Simulation summary

Crystal; Symmetry; Case; Theory; Result
SrPb2WO6; R3; -; r²SCAN+rVV10; cell volume per atom 15.0 Å3/atom
NbRuSb half-Heusler; -; -; DFT-HSE06; calculated direct band gap 2.32 eV
VMo2Si6; Fmmm; NM calculation; DFT-r2SCAN; "ρ 5.79 g/cm^3; E_coh 5.32 eV atom⁻¹; DOS at E_F 0.35 per eV per atom"
LiCuS; P4/nmm; -; DFT-HSE06; calculated direct band gap 3.17 eV